beta-Ga2O3, C dopant on an O site next to a Li dopant on a Ga site, charge +1, spin 1/2, on the Ga site with 6 O at a mean 2.00 Å and the O site with 4 Ga at a mean 2.01 Å, about Cs symmetry, nucleus: Ga with 3 O at 1.83 to 1.84 Å and 1 C at 2.01 Å, 2.01 Å from the atom with the most spin by HSE06 (remark: this charge is never the stable one; the isotropic part lacks core polarization) → gallium-69 hyperfine parameter along the principal axis of weakest coupling 375 MHz, ⁶⁹Ga principal hyperfine coupling constant (second largest in magnitude) 378 MHz, ⁶⁹Ga principal hyperfine coupling constant (largest in magnitude) 432 MHz
wurtzite GaN, Ge dopant on a Ga site next to a Li dopant on a Ga site, charge +1, spin 1, about C1 symmetry, nucleus: Ga with 4 N at 1.92 to 1.95 Å, 3.88 Å from the atom with the most spin by HSE06 (remark: the isotropic part lacks core polarization) → gallium-69 hyperfine parameter along the principal axis of weakest coupling -51.1 MHz, ⁶⁹Ga principal hyperfine coupling constant (second largest in magnitude) -52.9 MHz, ⁶⁹Ga principal hyperfine coupling constant (largest in magnitude) -53.4 MHz